Calculated properties

r²SCAN+D3(BJ) predicts that LaFAt2 in R3m has a K_0 of 27 GPa.
BEEF-vdW predicts that Cu2CdSnTe4 in I-42m (+1.2% biaxial strain in the (110) plane) has a volume per atom of 32.5 Å³/atom.
LDA predicts that CrVZrN3 in P3m1 (+0.75% biaxial strain in the (0001) plane) has a volume per atom of 9.3 Å³/atom.
r2SCAN gives LiZrPdIn in P4/nmm (with the lattice vectors of LiZrNiIn) a calculated electronic band gap of 0.00 eV.